| crystal | space group | theory | result |
|---|---|---|---|
| KCrP$_{2}$O$_{5}$S$_{2}$ | C2 | r2SCAN meta-GGA | distance between the nearest phosphorus and oxygen atoms 1.51 Å; distance between the nearest chromium and oxygen atoms 1.98 Å; distance between the nearest phosphorus and sulfur atoms 2.02 Å; distance between the nearest potassium and oxygen atoms 2.75 Å |
| CePuAs2 | P4/mmm | r²SCAN+rVV10 | distance between the nearest cerium and arsenic atoms 2.99 Å; distance between the nearest plutonium and arsenic atoms 2.99 Å |
| ZrPt$_{2}$ intermetallic | I4/mmm | r2SCAN meta-GGA | shortest Pt–Pt bond length 2.79 Å; distance between the nearest zirconium and platinum atoms 2.83 Å |
| Ta$_{3}$Nb$_{2}$Pt intermetallic | P4/mmm | r2SCAN meta-GGA | distance between the nearest tantalum and niobium atoms 2.82 Å; distance between the nearest tantalum and platinum atoms 2.82 Å |
| Ir$_{3}$Pt intermetallic | R$\bar{3}$m | r2SCAN meta-GGA | shortest Ir–Ir bond length 2.69 Å; shortest Pt–Pt bond length 2.74 Å |
| KCuS (potassium copper sulfide) | Pnma | r²SCAN+rVV10 | distance between the nearest copper and sulfur atoms 2.14 Å; distance between the nearest potassium and sulfur atoms 3.12 Å |
| C$_{11}$H$_{9}$ClN$_{4}$O$_{4}$ | P$\bar{1}$ | r²SCAN+rVV10 | distance between the nearest carbon and chlorine atoms 1.73 Å |
| ordered InI$_{0.25}$Br$_{0.75}$ | Cmmm | r²SCAN+rVV10 | distance between the nearest indium and bromine atoms 3.24 Å; distance between the nearest indium and iodine atoms 3.40 Å |
| Ba$_{3}$YbInS$_{6}$ (barium ytterbium indium sulfide) | R$\bar{3}$c | r²SCAN+rVV10 | distance between the nearest indium and sulfur atoms 2.62 Å; distance between the nearest ytterbium and sulfur atoms 2.75 Å; distance between the nearest barium and sulfur atoms 3.16 Å |
| Rb$_{2}$KAcCl$_{6}$ (rubidium potassium actinium chloride) | P2$_{1}$/c | r²SCAN+rVV10 | distance between the nearest actinium and chlorine atoms 2.87 Å; distance between the nearest potassium and chlorine atoms 3.06 Å; distance between the nearest rubidium and chlorine atoms 3.25 Å |
| ThZn4 | I4/mmm | r2SCAN meta-GGA | shortest Zn–Zn bond length 2.42 Å; distance between the nearest thorium and zinc atoms 3.24 Å |
| Ba$_{2}$ThO$_{4}$ (barium thorium oxide) | Pbam | r2SCAN meta-GGA | distance between the nearest thorium and oxygen atoms 2.28 Å; distance between the nearest barium and oxygen atoms 2.67 Å |
| Ba$_{3}$In intermetallic | P6$_{3}$/mmc | r2SCAN meta-GGA | distance between the nearest barium and indium atoms 3.76 Å |
| La$_{3}$GaSn$_{6}$ intermetallic | Cmmm | r2SCAN meta-GGA | shortest Sn–Sn bond length 2.95 Å; distance between the nearest lanthanum and gallium atoms 3.23 Å; distance between the nearest lanthanum and tin atoms 3.33 Å |
| Co$_{2}$FeSi (cobalt iron silicide) | Fm$\bar{3}$m | r2SCAN meta-GGA | distance between the nearest cobalt and iron atoms 2.43 Å; distance between the nearest cobalt and silicon atoms 2.43 Å |
| KCoZnH$_{6}$ (potassium cobalt zinc hydride) | P312 | r2SCAN meta-GGA | distance between the nearest cobalt and hydrogen atoms 1.53 Å; distance between the nearest zinc and hydrogen atoms 1.84 Å; distance between the nearest potassium and hydrogen atoms 2.51 Å |
| CaZnGa$_{2}$Al intermetallic | I$\bar{4}$m2 | r2SCAN meta-GGA | shortest Ga–Ga bond length 2.47 Å; distance between the nearest gallium and aluminum atoms 2.58 Å; distance between the nearest zinc and gallium atoms 2.58 Å; distance between the nearest calcium and gallium atoms 3.19 Å |
| Ga$_{3}$AsTe$_{3}$ | Cm | r²SCAN+rVV10 | distance between the nearest gallium and arsenic atoms 2.46 Å; distance between the nearest gallium and tellurium atoms 2.54 Å |
| La$_{7}$Ru$_{2}$Sn$_{2}$ intermetallic | Imm2 | r2SCAN meta-GGA | distance between the nearest lanthanum and ruthenium atoms 2.60 Å; distance between the nearest lanthanum and tin atoms 3.23 Å |
| Ti$_{4}$Sb$_{2}$N | I4/mmm | r2SCAN meta-GGA | distance between the nearest titanium and nitrogen atoms 2.08 Å; distance between the nearest titanium and antimony atoms 2.86 Å |
| Na$_{2}$AgU$_{2}$Se$_{6}$ (sodium silver uranium selenide) | C2/m | r²SCAN+rVV10 | distance between the nearest uranium and selenium atoms 2.77 Å; distance between the nearest silver and selenium atoms 2.87 Å; distance between the nearest sodium and selenium atoms 2.97 Å |
| Zr3Zn5 | Cmmm | r2SCAN meta-GGA | distance between the nearest zirconium and zinc atoms 2.74 Å; shortest Zn–Zn bond length 2.84 Å |
| Ba$_{2}$PdCl$_{6}$ (barium palladium chloride) | P2$_{1}$/c | r²SCAN+rVV10 | distance between the nearest palladium and chlorine atoms 2.31 Å; distance between the nearest barium and chlorine atoms 3.03 Å |
| Na$_{4}$Zr$_{2}$Ge$_{3}$O$_{12}$ | R$\bar{3}$c | r2SCAN meta-GGA | distance between the nearest germanium and oxygen atoms 1.75 Å; distance between the nearest zirconium and oxygen atoms 2.04 Å; distance between the nearest sodium and oxygen atoms 2.42 Å |
| Y2ScMg | P4mm | r2SCAN meta-GGA | distance between the nearest scandium and magnesium atoms 3.14 Å; distance between the nearest yttrium and magnesium atoms 3.34 Å; distance between the nearest yttrium and scandium atoms 3.40 Å |
| Pd$_{7}$As (palladium arsenide) | Fm$\bar{3}$m | r2SCAN meta-GGA | distance between the nearest palladium and arsenic atoms 2.77 Å; shortest Pd–Pd bond length 2.77 Å |
| Sr$_{4}$YbF$_{10}$ (strontium ytterbium fluoride) | I4/mmm | r2SCAN meta-GGA | distance between the nearest ytterbium and fluorine atoms 2.44 Å; distance between the nearest strontium and fluorine atoms 2.50 Å |
| BaPd$_{2}$GeAs | I4/mmm | r2SCAN meta-GGA | distance between the nearest palladium and germanium atoms 2.55 Å; distance between the nearest palladium and arsenic atoms 2.63 Å; distance between the nearest barium and arsenic atoms 3.37 Å |
| Pd$_{8}$Cu$_{2}$Te (palladium copper telluride) | C2/m | r2SCAN meta-GGA | distance between the nearest palladium and copper atoms 2.54 Å; distance between the nearest palladium and tellurium atoms 2.67 Å |
| NaLaCu2F8 | I422 | r2SCAN meta-GGA | distance between the nearest copper and fluorine atoms 1.89 Å; distance between the nearest lanthanum and fluorine atoms 2.42 Å; distance between the nearest sodium and fluorine atoms 2.43 Å |
| AgGaGe$_{2}$O$_{6}$ | C2/c | r2SCAN meta-GGA | distance between the nearest germanium and oxygen atoms 1.72 Å; distance between the nearest gallium and oxygen atoms 1.80 Å; distance between the nearest silver and oxygen atoms 2.29 Å |
| La2Ag3AuZn4 | P-4m2 | r2SCAN meta-GGA | distance between the nearest silver and zinc atoms 2.53 Å; distance between the nearest gold and zinc atoms 2.60 Å; distance between the nearest lanthanum and silver atoms 3.38 Å |